ZnBPO (space group R3m), temperature: 300, grain: 2
functional: Boltzmann equation in r2SCAN
average lattice thermal conductivity at 300 K from the Boltzmann transport equation with r2SCAN: 28.74 W/m·K
κ_lat along the lowest-conductivity axis (T = 300 K, BTE, r²SCAN): 26.69 W/m·K
κ_L anisotropy (max/min) at 300 K from the r²SCAN phonon BTE: 1.12
average frequency-normalised phonon linewidth at 300 K (Boltzmann transport, r2SCAN): 1.06 %
wave-like tunneling fraction of the lattice thermal conductivity at 300 K from the Boltzmann transport equation with r2SCAN: 0.57 %
isotropically averaged lattice contribution to the thermal conductivity at 300 K for a crystallite size of 2 nm (Boltzmann equation, r2SCAN functional): 2.12 W/m·K

Ga₂Te₅ (digallium pentatelluride) (space group C2/m), temperature: 300
functional: Boltzmann equation in r2SCAN+rVV10
average lattice thermal conductivity at 300 K from the Boltzmann transport equation with r2SCAN: 2.84 W/m·K
κ_lat along the lowest-conductivity axis (T = 300 K, BTE, r²SCAN): 0.81 W/m·K
κ_L anisotropy (max/min) at 300 K from the r²SCAN phonon BTE: 7.56
average frequency-normalised phonon linewidth at 300 K (Boltzmann transport, r2SCAN): 1.87 %
wave-like tunneling fraction of the lattice thermal conductivity at 300 K from the Boltzmann transport equation with r2SCAN: 1.96 %